* cubic Cs₄SeS₄ in P4̄3m, No. 215: DFT (PBEsol) low-frequency dielectric constant 13
* 4H-SiC in P6₃mc, No. 186, +1.6% biaxial strain in the (0001) plane: DFT (PBE) low-frequency dielectric constant 11 [expt.: unstrained SiC (4H, P63mc): static permittivity 9.7 (300 K)]